formula; space group; functional; result
Ruddlesden-Popper Sr₃Hf₂O₇; Cmc2₁; r²SCAN; "shear modulus 72 GPa; Young's modulus 185 GPa"
NaHfO(AsO₄); Pna2₁; r²SCAN; "density 4.76 g/cm³; energy above competing phases 38 meV/atom; cohesive energy 5.50 eV/atom"